| Crystal | Space group | Method | Remark | Result |
|---|---|---|---|---|
| monoclinic SrY2PdO6 | P21/c | r2SCAN | - | energy separation ΔE to the next valence band 0.00 eV |
| monoclinic Y2CoGa3 | Cm | r2SCAN | - | product of resistivity and electron mean free path along the least favourable axis 46.7 ×10⁻¹⁶ Ω m² |
| orthorhombic NiCu5Zn6 | Immm | r2SCAN | - | unscreened plasma energy of the conduction electrons 8.05 eV; lowest of the three principal unscreened plasma energies 7.52 eV; lowest plasmon energy 13.51 eV; −ε1/ε2 at 633 nm 1.9; total solar absorptance of an opaque surface 21 %; visible transmittance T_vis at a film thickness of 10 nm 46 % |
| tetragonal NaNpMo2O8 | I-4 | r2SCAN | - | ΔE_hull 0.0 meV per atom; cohesive energy 5.84 eV per atom; crystallographic density Dx 6.03 g/cm^3; formation energy with SOC -2.538 eV per atom |
| Y5Ir3 | P63/mcm | r2SCAN | - | closest Y–Ir contact distance 2.85 Å |
| hexagonal Zr2CAs | P63/mmc | r2SCAN | - | unscreened plasma energy of the conduction electrons 4.19 eV; lowest of the three principal unscreened plasma energies 2.51 eV; lowest plasmon energy 19.23 eV; total solar absorptance of an opaque surface 53 %; visible transmittance T_vis at a film thickness of 10 nm 31 %; spectral extent of optical hyperbolicity 0.38 eV |
| tetragonal Zr5NiRu4 | P4/mmm | r2SCAN | - | volume per atom 17.1 Å3/atom |
| monoclinic ScFeC | C2/m | r2SCAN | - | net magnetization 0.00 Bohr magnetons per atom |
| monoclinic RbNaRu2O8 | P2/c | r2SCAN | - | ΔEf -1.17 eV per atom |
| tetragonal CuCoAlSe4 | P4122 | r2SCAN | - | centre of gravity of the occupied Se 4p states with respect to the Fermi energy -3.16 eV |
| alpha-thallium tellurite | - | r²SCAN+rVV10 shifted to the HSE06 gap | - | calculated absorption onset energy minus bandgap 0.26 eV; photon energy hν at the 10 per micron onset of direct absorption 3.53 eV; absorption coefficient at 589 nm from direct transitions 0.00 per μm; limiting efficiency of a 0.5-micrometre-thick solar cell based on the direct absorption spectrum 7.8 % |
| monoclinic Y6BS5 | C2/m | r2SCAN | - | average volume of yttrium atoms by Bader partitioning 15.2 Å^3; average volume of boron atoms by Bader partitioning 25.0 Å^3; average volume of sulfur atoms by Bader partitioning 27.2 Å^3 |
| FeNi3Al4 | P4/mmm | r2SCAN | - | closest Ni–Al contact distance 2.47 Å; closest Fe–Al contact distance 2.56 Å |
| monoclinic Sc6GeP2Se3 | C2/m | r2SCAN | - | closest Sc–P contact distance 2.62 Å; closest Sc–Ge contact distance 2.66 Å; closest Sc–Se contact distance 2.76 Å |
| tetragonal Na7O2Br3 | I4/mmm | r2SCAN | - | per-atom electron population of the occupied O(2p) states 5.4; mean energy of the filled oxygen 2p states measured from the valence band edge -0.27 eV; per-atom electron population of the occupied Br(4p) states 5.7; mean energy of the filled bromine 4p states measured from the valence band edge -3.13 eV |
| Sm3Si6N11 | P4bm | r2SCAN | - | energy separation ΔE to the next valence band 0.13 eV |
| CrMn3Rh12 | P4/mmm | r2SCAN | - | average volume of chromium atoms by Bader partitioning 9.4 Å^3; average volume of manganese atoms by Bader partitioning 9.9 Å^3; average volume of rhodium atoms by Bader partitioning 15.0 Å^3 |
| triclinic C16H16N2O3S | P-1 | r²SCAN+rVV10 | - | ΔEf -0.17 eV per atom |
| half-Heusler ScPdBi | F-43m | r2SCAN | - | calculated minimum direct band gap with spin-orbit coupling 0.52 eV |
| orthorhombic Cs2HgBr | Cmcm | r²SCAN+rVV10 | - | wavelength at the reflectance minimum 500 nm; R_min at the reflectivity dip 5 % |
| trigonal YMgInGe2 | P3m1 | r2SCAN | - | density of states at the Fermi energy 0.092 per eV per atom |
| monoclinic La4O3N2 | C2/m | r2SCAN | - | average Bader charge of La 1.93 e; average Bader charge of O -1.43 e; average Bader charge of N -1.72 e |
| monoclinic K3Pr(PO4)2 | P21/m | r2SCAN | 4f levels left out | calculated smallest direct band-gap energy Eg,dir 5.59 eV |
| BaAg2AsSe4 | I222 | r²SCAN+rVV10 | - | wavelength at the reflectance minimum 430 nm; R_min at the reflectivity dip 23 % |